First-principles data

PBEsol run on ordered Si2.5Ge1.5C (Cm) finished: density of states within about 0.4 eV of the Fermi level = 0.129 states/eV per atom
revPBE run on silver copper tin antimonide Ag10Cu2Sn3Sb (Pm), neutral antisite Sb on the Sn sublattice (site 3 of 3), 32-atom cell finished: density of states within about 0.4 eV of the Fermi level = 0.240 states/eV per atom
r2SCAN run on zirconium hafnium carbide ZrHf2C3 (C2/m) finished: density of states within about 0.4 eV of the Fermi level = 0.130 states/eV per atom
PBEsol run on nickel sulfide NiS (P-3m1) finished: density of states within about 0.4 eV of the Fermi level = 0.744 states/eV per atom